Computed values

compound; symmetry; method; incompressibility [GPa]
In4GaAs4Sb; I-4m2; PBEsol; 54
Sc2Pd3Sn2; R3m; PET-OMAD-S (machine-learned potential); 111